Calculated properties

When a polar o-phase (Pca21) HfO2 (101) film with 8 layers of metal ions and vacuum on both sides (P ∥ c, 3 H2O(ads) per face, 36 Å² cell) is calculated with one-shot HSE06 on r2SCAN+rVV10 orbitals and geometries (remark: not checked against measurements; includes the effect of the field from its faces' net charge; it may have no barrier to the lower form; only metastable), the surface excess energy per unit area relative to the parent crystal and gaseous H2O at 0 K, averaged over both sides is 0.234 J/m² and the total energy referenced to the bulk monoclinic (P21/c) crystal and isolated H2O molecules at T = 0 K is 138.3 meV per cation.
When a polar o-phase (Pca21) Hf0.5Zr0.5O2 (011) film with 8 layers of metal ions and vacuum on both sides (polarization along c, alternating Hf and Zr planes, 2 O per 37 Å² cell on each surface replaced by 2 F each) is calculated with LDA on r2SCAN+rVV10 geometries (remark: not checked against measurements; includes the effect of the field from its faces' net charge), the excess energy normalised to surface area, averaged over both sides, taking the crystal and free HF and H2O at 0 K as zero is -0.211 J/m² and the energy measured from bulk monoclinic (P21/c) and reservoirs of free HF and H2O at 0 K is -18.4 meV per cation.
We ran one-shot HSE06 on r2SCAN+rVV10 orbitals and geometries on a polar o-phase (Pca21) ZrO2 (111) film with 5 layers of metal ions and vacuum on both sides (c as the polar axis, biaxial strain of -1.5%, no adsorbates) (remark: not checked against measurements; includes the effect of the field from its faces' net charge) and found that its surface excess energy per unit area, averaged over both sides and referenced to the equally strained crystal is 1.188 J/m² and its energy with respect to strain-free monoclinic bulk (P21/c) is 407.6 meV per cation.